Computed values

Compound, Symmetry, Case, Method, Remark, Result
a-SiO2 carrying 1.4 free OH nm⁻², -, "reaction Si* + 2 Ga(CH3)3(g) → [2 Ga in Si's place, with 2 CH3 adsorbed]* + Si(CH3)4(g) at a top Si atom (originally bonded to 4 O), 1.45 nm² surface cell", rev-vdW-DF2//r²SCAN+rVV10, "not checked against measurements; a state may be metastable; another Si also takes a fifth neighbour, which the equation doesn't show; one patch of a glass that a learned potential made; the site is in a strained three-membered ring; the surface is metastable, as it has a lower form", energy of reaction for the conversion -1.54 eV
InGaZnO4, P2/m, "Sn dopant on an In site complexed with a N dopant on an O site (Sn_In–N_O), in the cation-ordered cell, at the In site with 6 O nearest neighbours (average bond 2.19 Å) and the O site with 3 In and 1 Zn nearest neighbours (average bond 2.12 Å), spin moment 2 μB for charge +2 and 1 μB for charge +1, with the charge-+1 state metastable", HSE, "one charge is never the lowest (negative U); the pair isn't bound at some charges; such barriers missed their lab check, and real ones can be far lower", "ΔE_b for e⁻ capture (Marcus), initial charge state +2 0.83 eV; E_b,p (classical, CC diagram, q = +1 before capture) 0.07 eV; hole capture barrier from Marcus theory (initial charge state +1) 0.08 eV"
"hydroxylated monoclinic HfO2(-111) surface (2.3 terminal OH/nm², 2.3 bridging OH/nm²)", -, "Se atom (bonded to 2 H, and to Hf of the surface) of intact adsorbed H2Se, 0.76 nm⁻² coverage", r²SCAN ΔSCF on r²SCAN+rVV10 geometries, "not checked against measurements; at best metastable, as a reacted form is lower", XPS chemical shift of Se 3d5/2 vs. Se bonded to 2 H in H2Se(g) -0.90 eV; initial-state contribution to the Se 3d5/2 core-level shift relative to Se bonded to 2 H in gas-phase H2Se 0.73 eV; core-hole screening part of the Se 3d5/2 CLS relative to Se coordinated to 2 H in an isolated H2Se molecule -1.63 eV
clean ZrN(100) surface after uptake of 19.1 S atoms/nm², -, 0.84 nm² surface cell, r²SCAN+rVV10, "a rebuilt layer, which a real surface needn't reach; from a provisional projection; the slab may be too thin", "initial mean ICOHP of intact Zr–N backbonds, surface Zr later bonded to 1 added S -3.16 eV; post-modification mean ICOHP of surviving back bonds to N at surface Zr bonded to 1 added S -4.09 eV"
HfN, Fm-3m, argon trapped by the nitrogen vacancy, r²SCAN+rVV10 on rescaled r²SCAN geometries, "not checked against measurements; the small cell strains the interstitial, raising its energy", log10 of the vacancy-to-host-atom ratio at which half of the argon is trapped at 100 °C -52.8; log10 of the vacancy-to-host-atom ratio at which half of the argon is trapped at 400 °C -29.2; log10 of the vacancy-to-host-atom ratio at which half of the argon is trapped at 800 °C -18.3
O vacancy close to the Ge(001)/HfO2 interface, -, "4.4 Å from the lower Ge(001) interface (interface 2) into the amorphous HfO2, bonded to 3 Hf atoms", r²SCAN, one site in one model; shallow levels aren't counted; a lower structure may be missing, stable defect charge state q from VBM to CBM of Ge 2 e
process H2O2 + Sn(OH)3(NHSnF3) → SnF3(OOH) + Sn(OH)3(NH2) in the aqueous phase, -, "solutes in molecular (undissociated) form, 1 M in pure water, implicit solvation only", DLPNO-CCSD(T)/CBS//B3LYP-D4 plus ωB97M-V/SMD solvation, checked against only a few measurements, reaction free energy at 25 °C 31.2 kJ/mol
4H-SiC, -, "Be dopant on a Si site complexed with a Be dopant on a Si site (Be_Si–Be_Si), energetically preferred configuration in each charge state", r²SCAN, not checked against measurements, "lowest diagonal component of the elastic dipole tensor in its principal axes, for charge state -1 and a Fermi level at the valence band edge (positive if it swells the crystal) -8.1 eV; intermediate principal component of the defect elastic dipole in charge state -1, Fermi energy at the valence-band maximum, positive for a defect that expands the host -3.9 eV; P_1 in the -1 charge state for E_F = E_v (elastic dipole principal values ordered P_1 ≥ P_2 ≥ P_3, positive for dilatation of the crystal) 6.7 eV"
Ge-I, -, "Cr substitutional (Cr_Ge), neutral defect with 2 unpaired electrons", PBEsol (partly with r²SCAN force constants) + T-matrix and Boltzmann transport, "the same calculation in r2SCAN missed its lab check; leaves out scattering by the defect's spin or reorientation; from a small supercell, whose images affect the defect strongly; the host's gap nearly or wholly closes in this functional; sensitive to a small gap between the defect's levels", defect concentration at which κ_latt(300 K) is 10% below its defect-free value 9.2e+18 cm^-3; defect concentration at which κ_latt(300 K) is 50% below its defect-free value 1.9e+20 cm^-3
"Nb_6/β-Si3N4(10-10) with surface NH2 and NH densities of 4.5 and 4.5 nm⁻², respectively", -, "lowest-energy 2D structure, lying flat", r²SCAN+rVV10, may include a change of the surface itself; the flat form isn't level, "min. d(Nb–Nb), intracluster 2.23 Å; d_min(H_surf) 2.07 Å; cluster charge by Bader (QTAIM) partitioning 0.47 e; net Hirshfeld spin moment of the cluster 0.0 Bohr magnetons; binding energy of the cluster to the surface, relative to the free cluster in the same frozen geometry (positive if bound) 4.46 eV"
bare Mo(110), -, "band of the Si-H stretch of SiH bonded to four Mo (one mode per cell) at the reacting site after the step SiH2* → SiH* + H* (earlier: SiH4 dissociates at its bond to H, then the fragment gives H to the face), 1.1 nm² cell", GGA-PBEsol, not checked against measurements; the product may have lower forms, "infrared intensity I_⊥ (per cell, field perpendicular to the surface plane) 28 km/mol"
a-Ga-Zn-O (cation ratio Ga:Zn = 2:1), -, "O atom (bonded to 2 Ga and 1 Zn; 3.73 Å from the defect) at an O vacancy holding one H (charge -1; as H on metal; the missing O was bonded to 2 Ga and 2 Zn; nearest metals Ga at 1.6 Å, Ga at 2.1 Å, Zn at 2.4 Å, Zn at 3.3 Å and Zn at 3.4 Å)", r²SCAN, "not checked against measurements; a learned potential made the glass; metals trap two of the electrons; includes a lasting rearrangement of the glass; without the cell's charged background, about 0.2 eV higher per unit of positive charge; with the core hole its sign may differ", O 1s XPS binding energy shift (initial-state approximation) referenced to the mean of all O sites in the defect-free film 0.17 eV; initial-state O 1s core-level binding energy shift relative to the same atom in the defect-free structure -0.12 eV
a-In-Ga-O (cation ratio In:Ga = 3:1), -, "O atom (bonded to 3 In at 2.05 to 2.12 Å), defect-free, melt-quenched sample 8", LAK on r²SCAN geometries, such values missed their lab check; a learned potential made the glass, ¹⁷O C_Q 5.06 MHz
Cu, Fm-3m, "ordered alloy with Li on 1 of 16 Cu sites, neutral Cu15Li cell of symmetry Im-3m, in tension along [110], other stresses relaxed", r²SCAN, -, length of the most stretched Cu–Li bond at 0% tensile strain 2.535 Å; length of the most stretched Cu–Li bond at 1% tensile strain 2.563 Å; length of the most stretched Cu–Li bond at 2.5% tensile strain 2.604 Å; length of the most stretched Cu–Li bond at 5% tensile strain 2.671 Å; length of the most stretched Cu–Li bond at 6.2% tensile strain 2.703 Å; length of the most stretched Cu–Li bond at 7.5% tensile strain 2.735 Å
otherwise clean (10-10)-oriented AlN surface, -, "reaction H2O(g) + Cl* → OH* + HCl(g) (exchange with a surface group; the molecule's H atom bonds to the surface group's Cl atom, and the rest of the molecule stays on the surface) at a surface Al atom, H on an adjacent N, 1.23 nm² surface cell", RPBE//r²SCAN+rVV10, not checked against measurements; a barrierless path may exist; the saddle may be that of another motion, "E_a from the adsorbed state 0.23 eV; saddle-point energy relative to the separated reactants 0.55 eV; barrier for the back reaction of the adsorbed products 0.27 eV; overall activation energy, largest rise from any state to a later one, with desorption included 0.61 eV"
clean Ir(111), -, "band of the C-C stretch of CH bonded to two C and Ru (mixed with the C-C stretch of CH2 bonded to two C; bend of CH bonded to two C and Ru; the higher in wavenumber of 2 such; 2 modes per cell) at the reacting site after the step Ru(EtCp)2 → C14H17Ru* + H* (Ru(EtCp)2 dissociates at a C-H bond of an ethyl's CH3), cell area 1.0 nm²", r²SCAN+rVV10, such values missed their lab check in r2SCAN+rVV10; the product may have lower forms, intensity-weighted mean harmonic frequency 1495 1/cm; harmonic frequency ω of the deuterated analog (D for H) 1452 1/cm
HCOO on Ru(0001) precovered with C(CH2)3 (trimethylenemethane) at 2.9 per nm², -, "1.02 nm² cell, tmm: trimethylenemethane", rev-vdW-DF2, this method missed its lab check on clean surfaces, "formation energy taking H2O(g), CH4(g) and H2(g) as reference states 0.93 eV; ΔΔE_ads vs. clean surface (positive = weaker binding) 0.26 eV"
aqueous [Ti(NH3)(OH)(H2O)4]²⁺, -, "octahedral, doublet", B3LYP-D4/C-PCM with no outer waters, -, length of the O–H bond to the most positive H atom 0.972 Å; zero-point vibrational energy 387.1 kJ/mol; number of atoms directly bonded to the titanium atom 6
surface reaction Al(CH3)2Cl* → Al(CH3)2* + Cl* over Al-terminated Al3Ta(110) with a preadsorbed Cl density of 8.6 per nm², -, surface cell area 1.4 nm², optB88-vdW//rev-vdW-DF2, "the same calculation in rev-vdW-DF2 missed its lab check on clean surfaces' barriers; the surface itself rearranges; an adsorbed state may be short-lived; the layer has a lower arrangement that the search missed; the layer rearranges into a higher form than its reference, and a lower one may exist; may include a further rebuilding of the surface; the reactant is unbound in this method, so this means little", transition-state energy relative to the adsorbed reactant 0.87 eV
gaseous Y(OAc)3⁺, -, "doublet, cation of: tris(acetato)yttrium", ωB97X-D3(BJ), -, shortest Y–O bond length (central atom to ligand) 2.185 Å; longest center-to-ligand Y–O distance 2.573 Å; smallest ∠(O–Y–O) 47 degrees; maximum O–Y–O valence angle 176 degrees
bare (010) β-Ga2O3, -, "Cl atom (in Cl4Ta; bonded to Ta) of reacted TaCl5 (split into Cl4Ta (on Ga and O) and Cl (on Ga)), 0.73 nm⁻² coverage", PBEsol ΔSCF on r²SCAN+rVV10 geometries, "its lab check passed, but had no case like this; the surface is metastable, as it has a lower form; other products may be lower", "Cl 2p3/2 core ionization energy (relative to the vacuum level of the surface with no adsorbate, calibrated using one experimental peak) 204.45 eV"
reaction CH3* → CH2* + H* on Si-terminated tetragonal MoSi2(112) precovered with 6.5 CH3 per nm², -, surface cell area 1.24 nm², r²SCAN+rVV10//rev-vdW-DF2, "the same calculation in rev-vdW-DF2 missed its lab check on clean surfaces' barriers; the layer has a lower arrangement that the search missed; the surface itself rearranges; the layer rearranges into a higher form than its reference, and a lower one may exist; may include a further rebuilding of the surface", ΔE_TS relative to the clean surface (gas-phase reference for both) 0.34 eV
"TiN(111), with a full layer of NH in the places of the next N", -, "reaction N-TiI3* + NH3 → N-TiI2(NH2)* + HI (co-reactant's ligand exchange; following N-H* + TiI4 → N-TiI3* + HI; the grafted Ti is bonded to one N and two NH of the surface), 0.93 nm² cell", r²SCAN+rVV10, this method missed its lab check on barriers; a higher saddle may lie on the way; the reference surface isn't in its lowest form, "E_a from the adsorbed state 1.83 eV; saddle-point energy relative to the separated reactants 1.07 eV; backward barrier from an intermediate 0.26 eV; overall activation energy, largest rise from any state to a later one, with desorption included 2.02 eV"
bulk solid CuCl2, C2/m, etch reaction CuCl2(s) + 2 Htfac(g) → Cu(tfac)2(g) + 2 HCl(g) (tfac = trifluoroacetylacetonate), RPBE//r²SCAN+rVV10, only r2SCAN+rVV10 has a lab check's verdict, net reaction energy per atom removed 0.68 eV